amorphous InGaZnO4 of low density (5.53 g/cm³), Zn atom (bonded to 4 O; 3.38 Å from the defect) at an O vacancy holding one H (charge -1; as H on metal; the missing O was bonded to 1 In and 2 Ga; nearest metals Ga at 1.6 Å, In at 2.3 Å, Ga at 2.6 Å, Zn at 3.5 Å and Ga at 3.5 Å) | HSE06 on r²SCAN geometries (remark: such values missed their lab check; a learned potential made the glass; metals trap two of the electrons, and in HSE06 such forms are almost never as stable as charge +1; includes a lasting rearrangement of the glass) | C_Q(⁶⁷Zn): -16.5 MHz
α-cristobalite SiO2(101) with 4.9 Si-H per nm², etch step (*O)3SiH + HF(g) → (*O)3SiF + H2(g) (HF replacing H), 1.63 nm² supercell | r²SCAN+rVV10 | highest occupied level of the slab relative to the vacuum level before reaction: -8.13 eV | pre-reaction lowest unoccupied energy level of the slab with respect to vacuum: -0.74 eV | dipole change Δμ per cell along the outward surface normal (TS minus starting surface): 0.11 e Å